crystal; space group; case; theory; remark; result
rhombohedral Li5Sn2; R-3m, rhombohedral; (0001) surface plane, 13.2 Å film; PBE; -; "average nearest-neighbor distance 2.807 Å; film thickness measured between the outermost atomic centers 12.47 Å; min. internuclear distance 2.762 Å"
tetragonal Sr2TiSnO6; I4/m, tetragonal; (100) surface plane, 8.4 Å film; r²SCAN; -; "average nearest-neighbor distance 2.043 Å; film thickness measured between the outermost atomic centers 7.834 Å; min. internuclear distance 1.759 Å"
Sc3InAlN5; I4mm; (110) surface, 4.5 Å film; PBEsol; -; "average nearest-neighbor distance 2.084 Å; film thickness measured between the outermost atomic centers 2.355 Å; min. internuclear distance 1.943 Å"
GeSb2Te4; R-3m; (10-11) surface, 7.6 Å film; PBEsol; -; "average nearest-neighbor distance 2.816 Å; film thickness measured between the outermost atomic centers 7.381 Å; min. internuclear distance 2.705 Å"
orthorhombic CuSbS2; Pnma, orthorhombic; (100) surface plane, 9.0 Å film; PBEsol; -; "average nearest-neighbor distance 2.333 Å; film thickness measured between the outermost atomic centers 7.755 Å; min. internuclear distance 2.178 Å"
hexagonal ZrS; P6_3/mmc, hexagonal; (10-10) surface plane, 11.6 Å film; r²SCAN; -; "average nearest-neighbor distance 2.578 Å; film thickness measured between the outermost atomic centers 10.89 Å; min. internuclear distance 2.496 Å"
Ti; P6/mmm; (11-20) surface, 4.5 Å film; PBEsol; -; "average nearest-neighbor distance 2.625 Å; film thickness measured between the outermost atomic centers 2.331 Å; min. internuclear distance 2.599 Å"
monoclinic ordered W0.5Mo0.5Se2; C2/m, monoclinic; ultrathin sheet, 3 layers; r2SCAN+D3(BJ); -; "average nearest-neighbor distance 2.527 Å; z_max − z_min of the atomic positions 16.39 Å; average interlayer spacing 6.533 Å"
rhombohedral B2CSe; R3m, rhombohedral; ultrathin sheet, 1 layer; rev-vdW-DF2; -; "average nearest-neighbor distance 1.745 Å; z_max − z_min of the atomic positions 2.818 Å; lattice constant a 2.963 Å"
hcp Re; -; (11-20) surface plane, 6.9 Å film; PBEsol; -; "average nearest-neighbor distance 2.560 Å; film thickness measured between the outermost atomic centers 5.241 Å; min. internuclear distance 2.545 Å"
trigonal CoCuSn2; P-3m1, trigonal; (10-10) surface plane, 3.4 Å film; PBEsol; -; "average nearest-neighbor distance 2.503 Å; film thickness measured between the outermost atomic centers 1.908 Å; min. internuclear distance 2.498 Å"
monoclinic PdNiGeSi; P2_1, monoclinic; (001) surface plane, 16.7 Å film; r²SCAN; -; "average nearest-neighbor distance 2.359 Å; film thickness measured between the outermost atomic centers 15.70 Å; min. internuclear distance 2.255 Å"
monoclinic TaAsP; C2/m, monoclinic; (100) surface plane, 15.9 Å film; PBEsol; -; "average nearest-neighbor distance 2.540 Å; film thickness measured between the outermost atomic centers 14.27 Å; min. internuclear distance 2.414 Å"
orthorhombic Nb2O5; Pmmn, orthorhombic; (010) surface plane, 6.4 Å film; PBEsol; -; "average nearest-neighbor distance 1.871 Å; film thickness measured between the outermost atomic centers 4.572 Å; min. internuclear distance 1.825 Å"
tetragonal CeNi2B2C; I4/mmm, tetragonal; (100) surface plane, 3.6 Å film; PBEsol; -; "average nearest-neighbor distance 1.808 Å; film thickness measured between the outermost atomic centers 1.906 Å; min. internuclear distance 1.478 Å"
wurtzite GaSb; P63mc; (11-20) surface, 12.8 Å film; LDA; -; "average nearest-neighbor distance 2.601 Å; film thickness measured between the outermost atomic centers 11.10 Å; min. internuclear distance 2.577 Å"
cubic MoAl12; Im-3, cubic; (001) surface plane, 11.3 Å film; PBEsol; -; "average nearest-neighbor distance 2.687 Å; film thickness measured between the outermost atomic centers 10.02 Å; min. internuclear distance 2.624 Å"
trigonal Sn3SSe2; P-3m1, trigonal; (10-10) surface plane, 10.8 Å film; PBEsol; -; "average nearest-neighbor distance 2.755 Å; film thickness measured between the outermost atomic centers 9.604 Å; min. internuclear distance 2.687 Å"
CdAl2SnSb4; Cm; (010) surface, 4.5 Å film; PBEsol; -; "average nearest-neighbor distance 2.668 Å; film thickness measured between the outermost atomic centers 3.214 Å; min. internuclear distance 2.600 Å"
hexagonal ZrNbN2; P-6m2, hexagonal; (11-20) surface plane, 9.1 Å film; PBEsol; -; "average nearest-neighbor distance 2.133 Å; film thickness measured between the outermost atomic centers 7.655 Å; min. internuclear distance 2.018 Å"
tetragonal Ca2As; I4/mmm, tetragonal; (100) surface plane, 6.9 Å film; PBE; -; "average nearest-neighbor distance 3.029 Å; film thickness measured between the outermost atomic centers 5.676 Å; min. internuclear distance 2.843 Å"
WCr2Si6; C222; (001) surface, 12.8 Å film; PBEsol; doubtful; "average nearest-neighbor distance 2.428 Å; film thickness measured between the outermost atomic centers 10.86 Å; min. internuclear distance 2.344 Å"
trigonal ordered In0.5Al0.5Sb0.5As0.5; P3m1, trigonal; (11-20) surface plane, 6.6 Å film; PBE; -; "average nearest-neighbor distance 2.565 Å; film thickness measured between the outermost atomic centers 4.908 Å; min. internuclear distance 2.434 Å"
antifluorite Na2S; Fm-3m; (110) surface, 7.0 Å film; PBE; -; "average nearest-neighbor distance 2.776 Å; film thickness measured between the outermost atomic centers 4.537 Å; min. internuclear distance 2.760 Å"